Simulation summary

r²SCAN+rVV10 with HSE06 band edges run on 2H-WS2 (space group P63/mmc), interstitial Mn (remark: a lower state may be missing; a charge may not be stable; such peaks were too low in GaN) finished: luminescence band maximum for radiative capture of a hole by the defect with charge +1 = 0.95 eV
r²SCAN+rVV10 with HSE06 band edges run on trigonal Te, B in an interstitial position (remark: an unsure finite-size correction; a lower state may be missing; a charge may not be stable; such peaks were too low in GaN; this method missed its lab check on levels) finished: luminescence band maximum for radiative capture of a hole by the defect with charge 0 = 0.25 eV
r²SCAN with HSE06 band edges run on α-Al₂O₃ (space group #167), B in an interstitial position (remark: a lower state may be missing; such peaks were too low in GaN) finished: luminescence band maximum for radiative capture of a hole by the defect with charge +1 = 3.02 eV
r²SCAN with HSE06 band edges + a polaron self-interaction correction run on ZrSiO₄ (space group #141), Al on the Si site (remark: such peaks were too low in GaN; this method missed its lab check on levels) finished: emission peak energy for radiative electron capture in charge state 0 = 4.29 eV
r²SCAN with HSE06 band edges run on alpha-Ga₂O₃ (space group #167), Bi on the Ga site (remark: a charge may not be stable; such peaks were too low in GaN) finished: emission peak energy for radiative electron capture in charge state +2 = 1.20 eV
r²SCAN with HSE06 band edges run on beta-SiC, Pb on the C site (remark: such peaks were too low in GaN) finished: luminescence band maximum for radiative capture of a hole by the defect with charge 0 = 0.97 eV
r²SCAN with HSE06 band edges run on InAl₇N₈ (space group #8), Sb on the Al site, an ordered alloy, on the 2a site with 4 N neighbours at a mean 1.91 Å (remark: such peaks were too low in GaN) finished: luminescence band maximum for radiative capture of a hole by the defect with charge +1 = 1.66 eV
r²SCAN+rVV10 with HSE06 band edges run on 3R-MoS₂ (space group #160), F on the S site, on the 3a site with 3 Mo neighbours at a mean 2.40 Å (remark: such peaks were too low in GaN; this method missed its lab check on levels) finished: emission peak energy for radiative electron capture in charge state +1 = 0.50 eV
r²SCAN with HSE06 band edges + a polaron self-interaction correction run on ZnInGaO₄ (space group #160), Na on the Zn site (remark: such peaks were too low in GaN; this method missed its lab check on levels) finished: emission peak energy for radiative electron capture in charge state 0 = 1.52 eV
r²SCAN with HSE06 band edges run on α-Si3N4 (space group P31c), interstitial Pt (remark: a lower state may be missing; such peaks were too low in GaN) finished: emission peak energy for radiative electron capture in charge state +1 = 2.88 eV
r²SCAN with HSE06 band edges run on Dy₂O₃ (space group #206), Sn on the Dy site, on the 8a site with 6 O neighbours at a mean 2.28 Å (remark: such peaks were too low in GaN; this method missed its lab check on levels) finished: luminescence band maximum for radiative capture of a hole by the defect with charge -1 = 2.36 eV
r²SCAN with HSE06 band edges run on cubic SrTiO₃ (space group #221), As on the O site (remark: such peaks were too low in GaN; this method missed its lab check on levels) finished: luminescence band maximum for radiative capture of a hole by the defect with charge -1 = 1.72 eV
r²SCAN with HSE06 band edges run on zinc-blende GeSi (space group F-43m), Y on Ge's site (remark: not converged with the cell's size; such peaks were too low in GaN; this method missed its lab check on levels) finished: emission peak energy for radiative electron capture in charge state 0 = 0.56 eV
r²SCAN with HSE06 band edges run on cubic BAs, S on the As site (remark: such peaks were too low in GaN; this method missed its lab check on levels) finished: luminescence band maximum for radiative capture of a hole by the defect with charge 0 = 1.13 eV
r²SCAN with HSE06 band edges run on monoclinic HfO₂ (space group #14), Ag in an interstitial position (remark: a lower state may be missing; the carriers may be the host's own; such peaks were too low in GaN) finished: emission peak energy for radiative electron capture in charge state +2 = 2.75 eV
r²SCAN with HSE06 band edges run on rhombohedral YOF (space group R-3m), Zr on Y's site (remark: such peaks were too low in GaN; this method missed its lab check on levels) finished: luminescence band maximum for radiative capture of a hole by the defect with charge 0 = 4.29 eV
r²SCAN with HSE06 band edges run on sinoite (Si₂ON₂), Cr on the Si site (remark: such peaks were too low in GaN; this method missed its lab check on levels) finished: luminescence band maximum for radiative capture of a hole by the defect with charge -1 = 2.63 eV
r²SCAN+rVV10 with HSE06 band edges run on α-GeSe (space group #62), C in an interstitial position (remark: a lower state may be missing; a charge may not be stable; such peaks were too low in GaN) finished: emission peak energy for radiative electron capture in charge state -1 = 0.63 eV
r²SCAN with HSE06 band edges run on anatase TiO2 (space group I41/amd), interstitial Ni (remark: a lower state may be missing; such peaks were too low in GaN) finished: emission peak energy for radiative electron capture in charge state +3 = 1.18 eV
r²SCAN with HSE06 band edges + a polaron self-interaction correction run on HfZrO₄ (space group #4), Y on the Zr site, an ordered alloy (remark: a charge may not be stable; such peaks were too low in GaN; this method missed its lab check on levels) finished: emission peak energy for radiative electron capture in charge state 0 = 3.91 eV
r²SCAN with HSE06 band edges run on Pb₂ZrTiO₆ (space group #160), Cu in an interstitial position (remark: a lower state may be missing; such peaks were too low in GaN) finished: emission peak energy for radiative electron capture in charge state +2 = 0.95 eV
r²SCAN with HSE06 band edges run on C (space group #227), H in an interstitial position (remark: such peaks were too low in GaN; not checked against measurements) finished: emission peak energy for radiative electron capture in charge state +1 = 2.51 eV
r²SCAN with HSE06 band edges run on sellaite (MgF₂), P in an interstitial position (remark: a lower state may be missing; an unsure finite-size correction; such peaks were too low in GaN) finished: emission peak energy for radiative electron capture in charge state +2 = 2.48 eV
r²SCAN with HSE06 band edges run on MgO (space group Fm-3m), Sb on Mg's site (remark: an unsure finite-size correction; such peaks were too low in GaN) finished: emission peak energy for radiative electron capture in charge state +3 = 1.58 eV